compound & space group & system & method & remark & result \\
\hline
tetragonal Sc$_{2}$ZnSn & P4/mmm & - & SevenNet-l3i5 (machine-learned potential) & doubtful: it relaxed to a cell whose proportions differ from the given one's by over 8% & elastic constant C44 17.43 GPa; Poisson's ratio (Hill average) 0.405; longitudinal speed of sound in a polycrystal 3.911 km/s; transverse speed of sound in a polycrystal 1.560 km/s; elastic Debye temperature 191.3 K \\
HfZrN2 & C2/m & - & PET-OMat-S (machine-learned potential) & - & shear modulus (Hill average) 140.2 GPa; Young's modulus (Hill average) 351.2 GPa; Poisson's ratio (Hill average) 0.252; longitudinal speed of sound in a polycrystal 6.395 km/s; transverse speed of sound in a polycrystal 3.680 km/s; elastic Debye temperature 532.4 K \\
rhombohedral CuAsF$_{4}$ & R$\bar{3}$m & constrained to the CuSbF$_{4}$ lattice & r²SCAN & - & mean electron effective mass 1.36 m_e \\
trigonal TiSn$_{3}$S$_{7}$Se & P3m1 & uniaxial [11$\bar{2}$0] strain of -3% & rev-vdW-DF2 & - & energy relative to the unstrained cell 7.709 meV/atom; uniaxial stress, positive in tension -3.606 GPa \\
orthorhombic TaVN$_{2}$ & Imm2 & uniaxial [010] strain of -3% & PBE & - & lattice constant a 2.892 Å; lattice constant b 10.80 Å; lattice constant c 4.967 Å; density 11.13 g/cm³; mean distance to the nearest neighbour 2.106 Å; shortest distance from V to its first shell of neighbours 2.106 Å \\
Zn5MnSe2Te4 & Cm & - & MACE-MPA-0 (machine-learned potential) & - & formation energy -0.51 eV/atom \\
tetragonal Ga$_{4}$Al$_{2}$P$_{3}$Sb$_{3}$ & P$\bar{4}$m2 & uniaxial [110] strain of +1.2% & PW91 & doubtful: the gap is so narrow that the bands may be inverted & hole mass (harmonic mean over directions) 0.086 m_e \\
tetragonal GaPO$_{4}$ & I$\bar{4}$ & - & PBE & doubtful & hole mass (harmonic mean over directions) 5.046 m_e \\